Simulation summary

crystal  symmetry  system  method  remark  result
S5 Se1 Te1 Zn7  R3m, No. 160  +0.5% uniaxial strain parallel to [0001]  r²SCAN  -  elastic strain energy 0.173 meV atom⁻¹; uniaxial stress (+ tensile, − compressive) 0.676 GPa
L10 NiPt  -  biaxial ε∥ = +2.4%, (100) plane  EAM (force field)  -  elastic strain energy 11.74 meV atom⁻¹; mean in-plane normal stress in the tension-positive convention 6.232 GPa
K2SrCd2Te4 (potassium strontium cadmium telluride)  C2/m, No. 12  biaxial ε∥ = -0.8%, (010) plane  PET-OMat-S (machine-learned potential)  -  elastic strain energy 0.524 meV atom⁻¹; mean in-plane normal stress in the tension-positive convention -0.275 GPa
Rh-Co-Pt-Al compound Rh2CoPtAl4  R-3m, No. 166  biaxial ε∥ = -1%, (0001) plane  HSE  doubtful  elastic strain energy 3.202 meV atom⁻¹; mean in-plane normal stress in the tension-positive convention -3.975 GPa